[GAM] Ge2I6Sr, nanosheet: electron affinity = 3.5 eV
[GGA-PBEsol] trigonal F6HgLiRb in P312: lattice constant a = 5.425 Å, unit cell dimension c = 6.114 Å, ρ = 4.337 g/cm^3, mean nearest-neighbour distance = 2.123 Å, minimum interatomic distance = 2.033 Å
[HSE06] monoclinic Ca3Ge4Ir2 in C2/m, iron atom occupying an iridium lattice site (Fe_Ir), 1 in every 8 substituted: near-Fermi-level density of states (DOS, window half-width ≈ 0.4 eV) = 0.328 states/eV per atom, spin polarisation in the vicinity of the Fermi level = 1.10 %
[GGA-PBEsol] monoclinic As2Ga3In2N3(010) slab in Cm, film 5.4 angstroms in thickness: surface energy γ = 0.8 J/m²